Formula & Space group & System & Theory & Remark & Result \\
\hline
KAg2 & P63/mmc & (10-10) surface, 5.0 Å film & HSE06 hybrid DFT & doubtful: it includes the strain energy of another functional's geometry & surface energy 0.25 J/m² \\
Ti$_{6}$ZnTe$_{2}$ & P-62m, No. 189 & neutral Ti vacancy defect (Vac$_{Ti}$) (11-fold site), 27-atom cell & HSE06 hybrid DFT & - & density of states within about 0.4 eV of the Fermi level 0.419 states/eV per atom \\
ScCu$_{4}$ZnAl$_{2}$ & P4/mmm, No. 123 & Cd incorporated on the Al sublattice (Cd$_{Al}$) (8-fold site), 1 in 8 & HSE06 hybrid DFT & - & density of states within about 0.4 eV of the Fermi level 0.268 states/eV per atom \\
Ge5S2SeTe2 & Cm & - & DFT (PBEsol) & - & lattice constant a 28.78 Å; lattice constant b 3.955 Å; lattice constant c 4.135 Å; β of the conventional cell 95.13 ° \\